Simulation summary

Si diffusion step along Si(0)-Si(II)-O at the Si(001)-SiO2 boundary (structure A, entry 20, 2.36 Å Si-Si bond, 139° Si-O-Si angle) / HSE06 (VASP, on relaxed structures, arrangements: 3, mesh: 4) / formation energy with respect to the atom in crystalline silicon 4.14 eV